Computed values

Bi6WO12 (space group R-3), temperature: 900, bands: hse06, carriers: electrons, doping: 19; strained cells' stresses (r²SCAN); longitudinal modulus used as AMSET input: 104 GPa
ordered In0.25Al0.75Sb (space group P-43m); PBEsol, with HSE06's band energies; acoustic-mode share of the resistance to electron transport, to the nearest 5 percent: 5 %; electron momentum scattering time: 120 fs; electron mobility along the highest-mobility axis (full matrix elements): 690 cm²/Vs; thermopower magnitude at an electron density of 10¹⁸ cm⁻³ from the same model: 320 uV/K; electron density-of-states effective mass (HSE06): 0.31 m_e; n-type weighted mobility μ_n(m_d*/m_0)^(3/2): 120 cm²/Vs
MgPtAs6 (space group R-3); r2SCAN; mean atomic volume: 21.1 Å³ per atom
Sc2HfTaOs4 (space group P4/mmm); phonons alone in r²SCAN, at 300 K; electronic mean free path ℓ at T = 300 K calculated with r²SCAN: 47.7 nm
KYSnS4 (space group P21/c); HSEsol; formation energy: -1.37 eV/atom
Na2ThBr6 (space group Pnnm); r²SCAN+rVV10; mean atomic volume: 32.9 Å³ per atom
h-BN-type magnesium oxide, NSP calculation; r2SCAN; formation energy: -2.91 eV/atom; vs measured: MgO (periclase): formation enthalpy = -143.81 kcal/mol (single crystal, 298.15 K, macrocrystal)
lithium metavanadate (LiVO3) (space group P21); DD-RSH-CAM; calculated DD-RSH-CAM direct–fundamental gap difference E_g,dir − E_g: 0.06 eV
tetragonal magnesium manganite; HSE06; ω_max(Γ) in HSE06 without LO-TO splitting: 692 1/cm; IR intensity of the strongest mode (HSE06): 2562 km/mol per formula unit; ΣI_IR/V (all modes, HSE06): 64.08 km/mol per Å³; HSE06-calculated ratio of the strongest infrared line's strength to the summed strength of all lines: 53 %; HSE06 frequency of the most intense IR mode: 497 1/cm
Tb2MnVO8 (space group I-4m2); r2SCAN (remark: 4f moments left out; the magnetic order is undecided); net magnetization: 0.17 Bohr magnetons per atom
Mg4ZrN4 (space group P-1); r2SCAN; maximum directional lattice thermal conductivity at 300 K from the Boltzmann transport equation with r2SCAN: 8.08 W m-1 K-1; r2SCAN lattice thermal conductivity to linear CTE ratio κ_L/α at 300 K: 0.81 MW/m
LiBa2SrGaP2H2S (space group Pmm2), gap: HSE06, wavelength: 248, period: 100, width: 30, height: 150; r²SCAN with the gap of HSE06, with independent particles; thin-film refractive index (n) at λ = 248 nm: 2.66; Im(ñ) of the film at 248 nm: 1.78